First-principles data

SevenNet-0+D3(BJ) (machine-learned potential) gives NaLi3H4 in Pmmm (+1.5% biaxial strain in the (100) plane, other dimensions held) a total energy per atom referenced to zero strain of 1.522 meV per atom and a mean biaxial stress (tension positive) of 1.803 GPa.